DFT results

According to DFT-r2SCAN, substitutional Ru on the Co site in TaCoAl5 in P4/mmm (1 of 4 replaced) has an energy of substitution of -0.57 eV.
According to PET-OMat-S+D3(BJ) (machine-learned potential), Sb substituting for Hg (site 1 of 2) in MgHgSe2 in P1 (1 in 8) has an energy of substitution of 0.67 eV.
At the vdW-DF level, substitutional Cd on the Ag site in Fe2AgS3 in Cmce (1 of 4 replaced) (remark: doubtful: it includes the strain energy of another functional's geometry) shows an energy of substitution of -0.38 eV.
According to DFT-r2SCAN, Y substituting for La (site 4 of 4) in Ba3La4O9 in R3 (1 in 8) has an energy of substitution of -0.92 eV.
According to DFT-HSE06, substitutional Hf on the Ti site in Ti2Rh4Ni2B in I4/mmm (1 of 8 replaced) has an energy of substitution of -0.77 eV.
According to DFT-PBEsol, substitutional I on the Te site in Y2Se2Te in Immm (1 of 7 replaced) has an energy of substitution of -0.10 eV.
At the DFT-PBEsol level, substitutional Mg on the Mn site in MnPd5S in P4/mmm (1 of 4 replaced) shows an energy of substitution of -1.46 eV.
At the DFT-HSE06 level, P substituting for N (site 3 of 5) in InGa5N5Sb in P3m1 (1 in 15) shows an energy of substitution of 0.88 eV.
At the DFT-r2SCAN level, substitutional C on the P site in ordered HgGe0.5Si0.5P2 in I-4 (1 of 20 replaced) shows an energy of substitution of 2.62 eV.
According to DFT-PBEsol, substitutional Fe on the Si site in stannite Cu2ZnSiTe4 (1 of 4 replaced) has an energy of substitution of 0.82 eV.
According to DFT-PBEsol, substitutional Y on the Ca site in CaAg2 in Imma (1 of 8 replaced) has an energy of substitution of 0.04 eV.
At the r2SCAN+D3(BJ) level, Sb substituting for Se (next to 3 Nb) in NbMoS2Se2 in P3m1 (1 in 8) shows an energy of substitution of 1.76 eV.